Calculated properties

formula & space group & case & theory & result \\
\hline
lithium niobate-type zinc metagermanate & - & tellurium at the zinc position, 1 in 8 & HSE06 & unit-cell parameter a 5.077 angstrom; lattice parameter c 13.77 angstrom; average of the 3 shortest interatomic distances from the doping site 2.071 angstrom; relative variation of the volume per atom 8.232 % \\
413 MAX phase Ti$_{4}$AlN$_{3}$ & - & palladium at the aluminum position, 25% Pd & r2SCAN & unit-cell parameter a 2.979 angstrom; lattice parameter c 23.34 angstrom; average of the 12 shortest interatomic distances from the doping site 2.872 angstrom; relative variation of the volume per atom -0.366 % \\
Al2C & P63/mmc & Hg substituting for Al, 1 in 36 & r2SCAN & unit-cell parameter a 3.143 angstrom; lattice parameter c 9.341 angstrom; average of the 3 shortest interatomic distances from the doping site 2.460 angstrom; relative variation of the volume per atom 1.481 % \\
Al4 As2 Ga1 Sb3 & Cm, monoclinic & tin at the antimony position (next to 4 Al), 1 in 18 & r2SCAN & unit-cell parameter a 22.03 angstrom; lattice parameter b 4.189 angstrom; lattice parameter c 5.983 angstrom; average of the 4 shortest interatomic distances from the doping site 2.637 angstrom; relative variation of the volume per atom -0.007 % \\
BaCaRh2Ge2 & P4mm & Si substituting for Ge (site 2 of 2), 1 in 8 & r2SCAN & unit-cell parameter a 4.153 angstrom; lattice parameter c 8.530 angstrom; average of the 4 shortest interatomic distances from the doping site 2.360 angstrom; relative variation of the volume per atom -0.265 % \\
C54 titanium disilicide & Fddd, orthorhombic & cadmium at the titanium position, 1 in 12 & r2SCAN & unit-cell parameter a 4.779 angstrom; lattice parameter b 8.311 angstrom; lattice parameter c 8.598 angstrom; average of the 10 shortest interatomic distances from the doping site 2.831 angstrom; relative variation of the volume per atom 1.963 % \\
ScCoGa3 & Pm-3m & Li substituting for Ga (14-fold site), 1 in 18 & r2SCAN & unit-cell parameter a 6.065 angstrom; average of the 14 shortest interatomic distances from the doping site 3.010 angstrom; relative variation of the volume per atom -0.421 % \\
Ba2 Ca1 S3 & P$\bar{3}$m1, trigonal & cesium at the barium position, 1 in 8 & r2SCAN & unit-cell parameter a 4.382 angstrom; lattice parameter c 10.85 angstrom; average of the 6 shortest interatomic distances from the doping site 3.339 angstrom; relative variation of the volume per atom 1.636 % \\
zincblende beryllium selenide & F$\bar{4}$3m, cubic & carbon at the selenium position, 1 in 27 & r2SCAN & unit-cell parameter a 5.126 angstrom; average of the 4 shortest interatomic distances from the doping site 1.789 angstrom; relative variation of the volume per atom -2.108 % \\
Al16 Pt7 Ti6 & Fm$\bar{3}$m, cubic & gold at the platinum position (site 1 of 2), 1 in 7 & r2SCAN & unit-cell parameter a 12.19 angstrom; average of the 8 shortest interatomic distances from the doping site 2.575 angstrom; relative variation of the volume per atom 0.782 % \\
Au1 Pd2 Rh1 Sc4 & R$\bar{3}$m, rhombohedral & - & r2SCAN & unit-cell parameter a 4.659 angstrom; lattice parameter c 22.92 angstrom \\
As1 Te2 & C2/m, monoclinic & - & r2SCAN & unit-cell parameter a 16.34 angstrom; lattice parameter b 4.171 angstrom; lattice parameter c 6.271 angstrom; D$_{calc}$ 5.518 g/cm³; average nearest-neighbor distance ⟨d$_{NN}$⟩ 2.650 angstrom; lattice angle β of the conventional cell 111.6 deg \\
Ce1 Cl1 Te1 & - & (001) slab, about 8 Å thick & PBEsol & unit-cell parameter a 4.406 angstrom; average nearest-neighbor distance ⟨d$_{NN}$⟩ 3.056 angstrom; vertical height h between the lowest and highest atoms 6.056 angstrom \\
Au1 Cu1 I6 Rb2 & I4/mmm, tetragonal & - & HSE06 & unit-cell parameter a 8.294 angstrom; lattice parameter c 12.14 angstrom; D$_{calc}$ 4.741 g/cm³; average nearest-neighbor distance ⟨d$_{NN}$⟩ 2.901 angstrom; average I nearest-neighbor distance 2.587 angstrom \\
Lu2 Mn1 Se4 & I4$_{1}$/amd, tetragonal & hafnium at the lutetium position, 1 in 8 & PBEsol & unit-cell parameter a 7.926 angstrom; lattice parameter c 11.19 angstrom; average of the 6 shortest interatomic distances from the doping site 2.681 angstrom; relative variation of the volume per atom -1.500 % \\
Ca2 S6 Y3 & C2/m, monoclinic & - & r2SCAN & unit-cell parameter a 6.828 angstrom; lattice parameter b 11.81 angstrom; lattice parameter c 6.919 angstrom \\